Simulation summary

Crystal; System; Theory; Remark; Result
decomposition of adsorbed CH2NH2 to adsorbed CH2 and adsorbed NH2 on Al/Co-terminated CoAl(110); -; RPBE//rev-vdW-DF2; not checked against measurements; reaction energy (each species adsorbed separately) -0.23 eV
fluorinated α-Al2O3(1-102), with 8.2 terminal F and 8.2 bridging F per nm²; etch step *AlF3 + HCl(g) → *AlF3-Cl + H (on 1 O) (HCl splitting its H-Cl bond), 1.22 nm² cell; r2SCAN+rVV10; "not checked against measurements; a surface atom is also pulled from its site; other bonds change too; the product isn't quite the equation's; the surface is metastable, as it has a lower form"; reaction energy (from the separated reactants to the product) -1.30 eV
H2O2* dissociation to 2 OH* on Rh(111); -; r2SCAN+rVV10//rev-vdW-DF2; "not checked against measurements; the slab's lower magnetic state isn't used"; reaction energy (each species adsorbed separately) -3.21 eV
CH3N(ads) → CH2N(ads) + H(ads) on tetragonal MoSi2(110) (Mo/Si termination); -; RPBE//rev-vdW-DF2; not checked against measurements; reaction energy (each species adsorbed separately) 0.50 eV
the reaction (Cp)* → cyclo[CCHCHCHCH]* + H* on Si-terminated Mo3Si(110); -; optB88-vdW//rev-vdW-DF2; not checked against measurements; reaction energy (each species adsorbed separately) 0.10 eV
amorphous SiO2 with 4.1 OH per nm²; "reaction O-[C5H13O2Si]* + HfCl4 → O-HfCl3* + [C5H13O2Si]Cl at a full inhibitor layer of trimethoxy(propyl)silane (bound by Si(nPr)(OMe)3 + H* → SiC5H13O2* + CH4O; 2.8 per nm²), less one molecule per cell,, 1.45 nm² cell"; optB88-vdW//r2SCAN+rVV10; "not checked against measurements; one patch of a glass that a learned potential made; the slab has a lower form"; reaction energy (from the separated reactants to the adsorbed products) -0.48 eV
reaction TiCpCl3* + H* → TiCl3* + CpH* on Al-terminated Al3Ti(110); -; rev-vdW-DF2; this method puts whole depositions too far uphill; reaction energy (each species adsorbed separately) -0.21 eV
SiBrI(ads) → SiBr(ads) + I(ads) on Si-terminated C54-phase TiSi2(111); -; RPBE//rev-vdW-DF2; not checked against measurements; reaction energy (each species adsorbed separately) -0.05 eV
surface reaction CH3CH2C(O)CHCHCHCH(ads) + O(ads) → CH3CH2C(O)CHCHCHC(ads) + OH(ads) on Ru(0001); -; r2SCAN+rVV10//rev-vdW-DF2; not checked against measurements; reaction energy (each species adsorbed separately) 0.43 eV
surface reaction MoF5(ads) + Zn(ads) → MoF4(ads) + ZnF(ads) on Mo(110); -; rev-vdW-DF2; this method puts whole depositions too far uphill; reaction energy (each species adsorbed separately) -0.31 eV
C2H5* dissociation to C2H4* + H* on the IrAl(110) surface exposing both Al and Ir; -; RPBE//rev-vdW-DF2; not checked against measurements; reaction energy (each species adsorbed separately) -0.49 eV
splitting of CH2C(O)O* into co-products CH2* and CO2* on the (111) face of nickel; -; rev-vdW-DF2; not checked against measurements; reaction energy (each species adsorbed separately) 0.13 eV